Task: estimate the PET-MAD, harmonic, on a structure that the potential relaxed and DFT didn't result for SnAg2Sc in P3m1.
Answer: lowest optical phonon at Γ (negative if imaginary) by a learned potential 9 cm⁻¹, highest phonon at Γ without the LO shift by a learned potential 218 cm⁻¹, lowest phonon among the waves that double the cell (negative if imaginary) by a learned potential -18 cm⁻¹, most imaginary phonon (negative, or 0 if there is none) by a learned potential -18 cm⁻¹ and top of the phonon spectrum by a learned potential 218 cm⁻¹

Task: estimate the r2SCAN+U result for Re2CrO2F7 in C2/c.
Answer: density 6.31 g/cm³ and energy above competing phases 69 meV/atom

Q: What does r2SCAN+rVV10 give for MgWMo2Se6 in P1?
A: The volume is 21 Å³ per atom.

Task: estimate the r2SCAN result for ZrO2 in Pbcn.
Answer: density 5.48 g/cm³ and cohesive energy 7.49 eV/atom
Measurements on ZrO2 (monoclinic, P21/c) find a cohesive energy of 7.63 eV per atom (atomization enthalpy at 298 K, thermochemical cycle). Measurements on ZrO2 (phase not stated) find a density of 6.1 g/cm³ (ceramic, approximate value).

Task: estimate the r2SCAN+U result for IrTiMnO6 in P312.
Answer: volume 10 Å³ per atom

Q: What does r2SCAN give for the Cr3CdS4(210) surface in Pmn2_1 (remark: perhaps lowered by a distortion)?
A: The surface energy is 0.4 J/m².

Q: What does r2SCAN+DMFT at 600 K with a fixed double counting give for Cu4Pd3Ni in Im-3m (double counting: fixed, bands: r2scan, kelvin: 600)?
A: The magnetic ions' share of the states at the poorer edge of the gap by DMFT, taken as 0 if there is no gap or a wide band sets it is 0.00 %.

Task: estimate the r2SCAN result for LiMnMoO4F in P-1.
Answer: bulk modulus 43 GPa